Simulation summary

At the r2SCAN+rVV10 level, lithium nickel manganese oxide (Li4Ni3Mn3O10) (#2) shows a mean atomic volume of 8.6 Å3/atom.